DFT results

r2SCAN+rVV10 predicts that the etch step (*O)2Si(OH)2 + H2O(g) + H2O(g) → (*O)Si(OH)3 + *OH + H2O(g) (H2O breaking the Si-O back bond, with a second H2O as the proton's relay; once the site has reacted with 1 H2O) on amorphous SiO$_{2}$ surface with 1.4 free OH/nm² (reacting Si initially has O nearest neighbors at 1.61, 1.63, 1.63 and 1.64 Å and loses its bond to the one at 1.61 Å, 1.45 nm² cell) (remark: this method missed its lab check on barriers; a higher saddle may lie on the way; one patch of a glass that a learned potential made; one site of one small amorphous model; the barrier may be largely the molecule's release from another site; the saddle may be that of another motion; the surface is metastable, as it has a lower form) has an activation barrier (from the adsorbed state) of 2.47 eV, a transition-state energy (relative to the separated reactants) of 0.15 eV and a reverse barrier (from the adsorbed products) of 1.09 eV.